* hydroxylated monoclinic HfO2 (-111) facet with 2.3 terminal OH and 2.3 μ-OH groups per nm², C atom (bonded to O, and to Hf of the surface) of intact adsorbed CO, at a coverage of 0.76/nm²: HSE06 ΔSCF on r²SCAN+rVV10 geometries (remark: not checked against measurements; less sure, as electrons probably drifted into a level that the hole pulls down) C 1s core-level shift (CLS) from the line of C bound to O in gas-phase CO -2.20 eV
* bixbyite indium oxide, N interstitial defect, net charge +1, spin quantum number 1, approx. C1 local symmetry: HSE06 net spin magnetization summed over all In sites 0.06 electrons, net spin magnetization summed over all N sites 1.13 electrons, net spin magnetization summed over all O sites 0.81 electrons
* amorphous In-Ga-Zn oxide (In:Ga:Zn = 1:1:2), random O atom, defect-free: LAK with a full core hole on r²SCAN geometries (remark: such values missed their lab check; a learned potential made the glass) mean O K-edge absorption onset over the 6 sites bonded to 1 In, 1 Ga and 1 Zn (cross-section threshold 0.25 Mb, 1 eV broadening, calibrated to the measured ZnO peak) 531.89 eV, mean O K-edge onset energy of the 5 sites coordinated by 1 In and 3 Zn (at a cross section of 0.25 Mb, 1 eV broadening, aligned to the experimental ZnO peak) 531.96 eV, mean O K-edge centroid energy for 32 sites (528–548 eV window, 1 eV broadening, calibrated against the experimental ZnO peak) 538.51 eV, centroid energy Ec of the O K-edge X-ray absorption spectrum (integration window 528–548 eV, 1 eV broadening, measured ZnO peak as energy calibrant, smallest value for 32 sites) 537.97 eV, O K-edge NEXAFS centroid position over 528–548 eV, highest among 32 sites, after broadening by 1 eV and aligning to the peak measured for ZnO 538.94 eV, dispersion (1 s.d.) of oxygen K-edge X-ray absorption centroids across 32 sites 0.23 eV
* the reaction cyclo[CH2CH2CH2CH2CHCH]* → cyclo[CH2CH2CH2CHCHCH]* + H* on Ru(10-11): harmonic transition-state theory on optB88-vdW//rev-vdW-DF2 (remark: the same calculation in rev-vdW-DF2 missed its lab check on barriers) log10 of the rate constant of the forward reaction in s⁻¹ at 200 °C 11.3, log10 of the rate constant of the forward reaction in s⁻¹ at 300 °C 11.6, log10 of the rate constant of the forward reaction in s⁻¹ at 400 °C 11.8, log10 of the backward rate constant in site⁻¹ s⁻¹ at 300 °C and unit coverages 7.6, log10 γ at 300 °C, γ = reaction probability per gas-surface collision 0.0
* corundum (alumina), O-site B, μi = μi(pure element) for every species: HSE06 (remark: an unsure finite-size correction; not checked against measurements) formation energy (charge +5, Fermi level at VBM) -5.84 eV
* amorphous InGaZnO4, O atom (neighbours Ga at 1.85 Å (which has 4 O), Zn at 2.05 Å (5 O), In at 2.17 Å (5 O), In at 2.42 Å (5 O)), defect-free, quenched sample 6, 1 eV broadening, energy scale calibrated to ZnO's measured peak: r²SCAN with a full core hole (remark: not checked against measurements; a learned potential made the glass) σ_peak (O K-edge absorption, 1st of 4 peaks) 0.88 Mb, O K-edge absorption cross section at the 2nd of 4 peaks 0.92 Mb, O K-edge absorption cross section at the 3rd of 4 peaks 0.54 Mb, O K-edge NEXAFS peak height (absolute cross section, 4th of 4 peaks) 0.54 Mb
* trimethylaluminum (TMA) on F-terminated Si(111) (one F per top-layer Si atom), adsorbed without dissociation, 0.87/nm²: HSE06-D3//r²SCAN+rVV10 (remark: not checked against measurements; an idealized termination) adsorption energy relative to ½ Al2Me6 0.09 eV
* H2Se/NiAl(110), clean surface, adsorbed without dissociation, 1.08/nm²: RPBE (remark: at best metastable, as a reacted form is lower in r2SCAN+rVV10) shortest bond length between an Se atom of the adsorbate and an Ni atom of the surface 2.51 Å